Computed values

| compound | symmetry | functional | remark | ω_max(Γ) [cm-1] |
|---|---|---|---|---|
| ordered AlP0.25As0.5Sb0.25 | Pm | PET-MAD-S 1.6 (machine-learned potential) | without LO-TO splitting | 398 |